Simulation summary

[SOGGA11] SnCd3Se4 (I4/mmm): density of states within about 0.2 eV of the Fermi level = 0.148 states/eV per atom
[HSEsol+SOC] La2YO2 (I4/mmm): calculated band gap = 0.00 eV
[DFT-r2SCAN] Y6IrO12 (R-3), +1.5% uniaxial strain along [0001]: mean transverse strain = -0.401 %
[DFT-PBEsol] YCo (P6_3/mmc): volume = 19.6 Å³ per atom